First-principles data

| compound | symmetry | theory | result |
|---|---|---|---|
| Ti2Pd2Sn | No. 166 | DFT (r2SCAN) | ⟨q_Bader⟩(Ti) 1.15 e; ⟨q_Bader⟩(Pd) -1.05 e; ⟨q_Bader⟩(Sn) -0.20 e |
| LaTa2O5N | No. 7 | DFT (r2SCAN) | ⟨q_Bader⟩(La) 2.21 e; ⟨q_Bader⟩(Ta) 2.93 e; ⟨q_Bader⟩(O) -1.30 e; ⟨q_Bader⟩(N) -1.54 e |
| Y3UO7 | No. 63 | r2SCAN+U | ⟨q_Bader⟩(Y) 2.26 e; ⟨q_Bader⟩(U) 2.78 e; ⟨q_Bader⟩(O) -1.37 e |
| CsSrSbSe4 | No. 11 | r2SCAN+rVV10 | ⟨q_Bader⟩(Cs) 0.82 e; ⟨q_Bader⟩(Sr) 1.54 e; ⟨q_Bader⟩(Sb) 1.17 e; ⟨q_Bader⟩(Se) -0.88 e |
| Ti4Cr2C3P3 | C2/c | DFT (r2SCAN) | ⟨q_Bader⟩(Ti) 1.64 e; ⟨q_Bader⟩(Cr) 1.18 e; ⟨q_Bader⟩(C) -1.80 e; ⟨q_Bader⟩(P) -1.17 e |
| Sc2In4O9 | No. 165 | DFT (r2SCAN) | ⟨q_Bader⟩(Sc) 2.11 e; ⟨q_Bader⟩(In) 1.95 e; ⟨q_Bader⟩(O) -1.34 e |
| Ca2FeH6 | Fm-3m | DFT (r2SCAN) | ⟨q_Bader⟩(Ca) 1.49 e; ⟨q_Bader⟩(Fe) 0.34 e; ⟨q_Bader⟩(H) -0.55 e |
| RhZnGa | No. 12 | DFT (r2SCAN) | ⟨q_Bader⟩(Rh) -0.73 e; ⟨q_Bader⟩(Zn) 0.27 e; ⟨q_Bader⟩(Ga) 0.46 e |
| Sr2PtZn6 | No. 164 | DFT (r2SCAN) | ⟨q_Bader⟩(Sr) 1.33 e; ⟨q_Bader⟩(Pt) -1.44 e; ⟨q_Bader⟩(Zn) -0.20 e |
| PuGa6 | No. 125 | DFT (r2SCAN) | ⟨q_Bader⟩(Pu) 1.20 e; ⟨q_Bader⟩(Ga) -0.20 e |
| HfTiNi2Cu2Al2 | P-4m2 | DFT (r2SCAN) | ⟨q_Bader⟩(Hf) 1.50 e; ⟨q_Bader⟩(Ti) 1.38 e; ⟨q_Bader⟩(Ni) -1.56 e; ⟨q_Bader⟩(Cu) -1.13 e; ⟨q_Bader⟩(Al) 1.26 e |
| TiCrIrAl | No. 216 | DFT (r2SCAN) | ⟨q_Bader⟩(Ti) 1.37 e; ⟨q_Bader⟩(Cr) 0.12 e; ⟨q_Bader⟩(Ir) -3.26 e; ⟨q_Bader⟩(Al) 1.77 e |
| MgMnNi2C | P4/mmm | DFT (r2SCAN) | ⟨q_Bader⟩(Mg) 1.57 e; ⟨q_Bader⟩(Mn) 0.39 e; ⟨q_Bader⟩(Ni) -0.32 e; ⟨q_Bader⟩(C) -1.32 e |
| C12H12CdO6 | No. 20 | r2SCAN+rVV10 | ⟨q_Bader⟩(Cd) 1.39 e; ⟨q_Bader⟩(H) 0.26 e; ⟨q_Bader⟩(C) 0.25 e; ⟨q_Bader⟩(O) -1.26 e |
| Na2LiInSb2 | No. 72 | r2SCAN+rVV10 | ⟨q_Bader⟩(Na) 0.83 e; ⟨q_Bader⟩(Li) 0.86 e; ⟨q_Bader⟩(In) 0.31 e; ⟨q_Bader⟩(Sb) -1.42 e |
| RbNaHg4 | No. 191 | DFT (r2SCAN) | ⟨q_Bader⟩(Rb) 0.76 e; ⟨q_Bader⟩(Na) 0.81 e; ⟨q_Bader⟩(Hg) -0.39 e |
| MgAg2ZnGa2 | P21/m | DFT (r2SCAN) | ⟨q_Bader⟩(Mg) 1.55 e; ⟨q_Bader⟩(Ag) -0.68 e; ⟨q_Bader⟩(Zn) -0.10 e; ⟨q_Bader⟩(Ga) -0.05 e |
| cubic perovskite cesium lead fluoride | - | DFT (r2SCAN) | ⟨q_Bader⟩(Cs) 0.92 e; ⟨q_Bader⟩(Pb) 1.58 e; ⟨q_Bader⟩(F) -0.83 e |
| Ba3MgGa | No. 63 | r2SCAN+rVV10 | ⟨q_Bader⟩(Ba) 0.82 e; ⟨q_Bader⟩(Mg) -0.81 e; ⟨q_Bader⟩(Ga) -1.66 e |
| Ca2Pt4Ga3Si | No. 115 | DFT (r2SCAN) | ⟨q_Bader⟩(Ca) 1.46 e; ⟨q_Bader⟩(Pt) -1.31 e; ⟨q_Bader⟩(Ga) 0.52 e; ⟨q_Bader⟩(Si) 0.77 e |
| LiAmF4 | No. 88 | DFT (r2SCAN) | ⟨q_Bader⟩(Li) 0.92 e; ⟨q_Bader⟩(Am) 2.33 e; ⟨q_Bader⟩(F) -0.81 e |
| CaLa4Se5 | No. 87 | r2SCAN+rVV10 | ⟨q_Bader⟩(Ca) 1.45 e; ⟨q_Bader⟩(La) 1.55 e; ⟨q_Bader⟩(Se) -1.53 e |
| La2MgGaSe5 | Cmc21 | r2SCAN+rVV10 | ⟨q_Bader⟩(La) 1.79 e; ⟨q_Bader⟩(Mg) 1.68 e; ⟨q_Bader⟩(Ga) 0.90 e; ⟨q_Bader⟩(Se) -1.23 e |
| silicon disulfide (SiS2) | No. 5 | r2SCAN+rVV10 | ⟨q_Bader⟩(Si) 2.67 e; ⟨q_Bader⟩(S) -1.33 e |
| La3Mg3Pt2Cu | No. 189 | DFT (r2SCAN) | ⟨q_Bader⟩(La) 1.33 e; ⟨q_Bader⟩(Mg) 1.24 e; ⟨q_Bader⟩(Pt) -2.41 e; ⟨q_Bader⟩(Cu) -2.88 e |
| Ba2Zr6BBr17 | No. 87 | r2SCAN+rVV10 | ⟨q_Bader⟩(Ba) 1.61 e; ⟨q_Bader⟩(Zr) 1.79 e; ⟨q_Bader⟩(B) -2.37 e; ⟨q_Bader⟩(Br) -0.68 e |
| FrAgF6 | R-3m | DFT (r2SCAN) | ⟨q_Bader⟩(Fr) 1.01 e; ⟨q_Bader⟩(Ag) 2.02 e; ⟨q_Bader⟩(F) -0.50 e |
| RbSc5Se8 | No. 12 | r2SCAN+rVV10 | ⟨q_Bader⟩(Rb) 0.85 e; ⟨q_Bader⟩(Sc) 1.79 e; ⟨q_Bader⟩(Se) -1.23 e |
| PrRu4B4 | No. 142 | DFT (r2SCAN) | ⟨q_Bader⟩(Pr) 1.63 e; ⟨q_Bader⟩(Ru) -0.15 e; ⟨q_Bader⟩(B) -0.26 e |
| Y5AlSi2 | No. 140 | DFT (r2SCAN) | ⟨q_Bader⟩(Y) 1.38 e; ⟨q_Bader⟩(Al) -2.58 e; ⟨q_Bader⟩(Si) -2.14 e |
| C16H11N4O3Re | No. 2 | r2SCAN+rVV10 | ⟨q_Bader⟩(Re) 1.60 e; ⟨q_Bader⟩(C) 0.39 e; ⟨q_Bader⟩(O) -1.22 e; ⟨q_Bader⟩(N) -1.32 e; ⟨q_Bader⟩(H) 0.10 e |
| lanthanum sesquisulfide (La2S3) | No. 62 | r2SCAN+rVV10 | ⟨q_Bader⟩(La) 1.91 e; ⟨q_Bader⟩(S) -1.27 e |